Computed values

compound, system, functional, remark, Gibbs energy of the reactant complex relative to the separated reactants (25 °C) [kJ/mol], "Gibbs energy of the first transition state relative to the separated reactants (Si-O forms, 25 °C) [kJ/mol]", "Gibbs energy of the intermediate relative to the separated reactants (adduct, 25 °C) [kJ/mol]", "Gibbs energy of the second transition state relative to the separated reactants (Si-C breaks and H transfer, 25 °C) [kJ/mol]", Gibbs energy of the product complex relative to the separated reactants (25 °C) [kJ/mol]
aqueous reaction between the OH⁻ anion and Si(OH)₃-CH₂SiH₃ (a cluster analogue of SiC or SiCO) that breaks the Si–C linkage, "3 additional explicit water molecules, 1 M etchant, associative mechanism", LC-ωPBE-D3(BJ)/SMD//B3LYP-D4, this method missed its lab check, -1.8, 54.0, 37.5, 108.9, -84.5